r²SCAN+rVV10 run on lithium hydrogen carbonate (P-1) finished: B0 = 36 GPa
r2SCAN run on ZrNi₄In (F-43m) finished: density ρ = 9.07 g/cm^3, energy above the convex hull of competing phases = -15 meV atom⁻¹, cohesive energy = 4.81 eV per atom, N(EF) = 0.80 per eV per atom